Task: estimate the PBEsol result for the (100) facet of Ir8Cu [I4/mmm, #139] (thickness t = 16.2 Å).
Answer: DOS within ~0.2 eV of EF 1.262 states/eV per atom

Q: What does MACE-MPA-0 (machine-learned potential) give for Ni3In2 [P63/mmc, #194]?
A: The C44 is 37.77 GPa, the isotropic Poisson ratio (VRH) is 0.284, the longitudinal sound speed in the polycrystalline material is 4.282 km s⁻¹, the shear sound speed (polycrystalline) is 2.351 km s⁻¹ and the θD^el is 312.4 K.

Task: estimate the r2SCAN result for oxygen-site fluorine (2-fold site) in NiZnGeO4 [Cmcm, #63] (1 in every 16 substituted) (remark: not the ground state).
Answer: lattice parameter along the a axis 5.678 Å, cell length b 8.775 Å, lattice parameter c 6.176 Å, average distance from the dopant site to its nearest neighbor 1.871 Å and volume change per atom 2.290 %

Q: What does HSE06 give for the (10-10) facet of Zr3Ru2NiGa3 [P-62m, #189] (thickness t = 6.1 Å)?
A: The DOS within ~0.2 eV of EF is 0.443 states/eV per atom.

Q: What does PBEsol give for CoNiCuAl [F-43m, #216]?
A: The lattice parameter along the a axis is 5.614 Å, the theoretical density is 7.815 g cm⁻³, the nearest-neighbor distance averaged over all atoms is 2.431 Å and the minimum nearest-neighbour distance is 2.431 Å.

Task: estimate the LDA result for the (101) facet of Mg4Au5Al [P4/mmm, #123] (thickness t = 12.7 Å).
Answer: calculated band-gap energy 0.00 eV

Task: estimate the r2SCAN result for sodium-site magnesium in K3NaCu2As2 [Pm, #6] (1 in every 4 substituted).
Answer: lattice parameter along the a axis 6.079 Å, cell length b 5.600 Å, lattice parameter c 6.341 Å, ⟨dNN⟩ (dopant site, 14-fold coordination) 3.467 Å and volume change per atom 0.205 %

Task: estimate the WC result for nitrogen-site oxygen in BaCo2N2 [I4/mcm, #140] (1 in every 12 substituted) (remark: doubtful: it includes the strain energy of another functional's geometry).
Answer: substitution energy E_sub -0.89 eV

Q: What does HISS+SOC give for the (110) facet of Nb2O3 [C2/c, #15] (thickness t = 8.8 Å) (remark: doubtful: it includes the strain energy of another functional's geometry)?
A: The E_surf is 2.06 J m⁻².

Task: estimate the HSE06 result for chalcopyrite MgGeSb2.
Answer: calculated band-gap energy 0.94 eV

Task: estimate the r2SCAN result for a neutral missing indium atom (site 3 of 5) in In5GaP5As [Pmm2, #25] (24 atoms per supercell, pure elements as reference).
Answer: ΔEf 4.69 eV

Q: What does HSE06 give for a neutral Cd-on-Hg antisite (site 2 of 2) in Cd2HgSe3 [R3] (24-atom cell)?
A: The calculated max. energy gap near EF is 1.070 eV and the calculated gap between the highest occupied and lowest unoccupied levels is 1.070 eV.

Task: estimate the r2SCAN+SOC result for MgLaZn [P-62m, #189] (remark: doubtful: it includes the strain energy of another functional's geometry).
Answer: E_f -0.28 eV per atom

Task: estimate the HSE06+D3(BJ) result for a neutral missing platinum atom (site 1 of 2) in HfPt4Se10 [P-3m1, #164] (45 atoms per supercell, pure elements as reference) (remark: doubtful: it includes the strain energy of another functional's geometry).
Answer: ΔEf 3.94 eV

Task: estimate the r2SCAN result for the (010) surface of Co5CuAl6 [Cmmm] (6.1 Å film) (remark: doubtful).
Answer: work function 4.72 eV

Q: What does HSE06 give for the (100) facet of TiCo [Pnma, #62] (thickness t = 5.2 Å)?
A: The calculated band-gap energy is 0.00 eV.
Experimentally, bulk TiCo (Pm-3m) has a band gap of 0 eV (a metal, no gap).